* WN (No. 194): HISS density of states within about 0.2 eV of the Fermi energy 0.305 states/eV per atom, average electron speed at the Fermi level 10.26 10⁵ m/s
* CdInAsS (No. 160): DFT-PBEsol Hill shear modulus 22.06 GPa, Young's modulus E in the Hill approximation 58.75 GPa, single-crystal elastic constant C11 94.22 GPa, single-crystal elastic constant C12 43.51 GPa, single-crystal elastic constant C13 37.06 GPa, single-crystal elastic constant C33 99.54 GPa
* TiCu2Zn (Fm-3m): DFT-r2SCAN V/N 13 Å³/atom
* Rh3NiGa2 (P-3m1), +1.5% shear strain between [0001] and [11-20]: vdW-DF-cx magnetic moment per atom 0.2 Bohr magnetons per atom
* Sr$_{2}$AuIn$_{3}$ (No. 8): PET-OMat-S (machine-learned potential) V/N 29 Å³/atom
* Zn$_{2}$SeTe (No. 26): DFT-PBEsol CBM effective mass 0.09 mₑ
* GaSbNP (No. 156): DFT-PBEsol single-crystal elastic constant C33 111.6 GPa, single-crystal elastic constant C44 17.03 GPa, ν$_{VRH}$ 0.331, polycrystalline longitudinal sound velocity 4.332 km s⁻¹, transverse elastic wave velocity in the polycrystal 2.179 km s⁻¹, Debye temperature from elastic constants 274.3 K
* AlNbO$_{4}$ (No. 13): DFT-HSE06 calculated minimum direct band gap 4.908 eV
* Hf3ZrGe4Sb4 (I4mm), at 3 GPa: PET-OMat-S (machine-learned potential) V/N 20 Å³/atom
* In$_{4}$AlSb$_{5}$ (No. 119): DFT-PBEsol (remark: without LO-TO splitting) highest-frequency Γ mode without LO–TO splitting 300 cm⁻¹
* CaWO$_{4}$ (No. 13), -1.6% (100) biaxial strain: DFT-r2SCAN unit-cell edge length a 5.223 angstrom, lattice parameter b 5.623 angstrom, lattice parameter c 5.106 angstrom, calculated density 6.396 g/cm^3, average distance from each atom to its closest neighbor 1.904 angstrom, distance from oxygen to the closest atom in its first coordination shell 1.777 angstrom [measured: unstrained CaWO4 (scheelite, I41/a): density 6.1 g/cm³ (single crystal)]
* H$_{2}$HgF$_{4}$ (No. 12), at p = 3 GPa: rVV10 V/N 11 Å³/atom
* RuNO$_{2}$F$_{6}$ (No. 65), at p = 6 GPa: HSE06+D3(BJ) V/N 11 Å³/atom
* BaSrLa$_{4}$Mg$_{2}$O$_{10}$ (No. 97): DFT-PBEsol single-crystal elastic constant C33 199.9 GPa, single-crystal elastic constant C44 56.44 GPa, ν$_{VRH}$ 0.282, polycrystalline longitudinal sound velocity 5.538 km s⁻¹, transverse elastic wave velocity in the polycrystal 3.053 km s⁻¹, Debye temperature from elastic constants 412.2 K
* SrAu2ZnSn (I-4m2): DFT-r2SCAN formation energy per atom -0.6 eV atom⁻¹
* TaMnIrAl (No. 216), under uniaxial strain of +1.5% in the [111] direction, other dimensions fixed: optPBE-vdW total energy per atom referenced to zero strain 3.705 meV/atom, uniaxial normal stress (compression negative) 5.527 GPa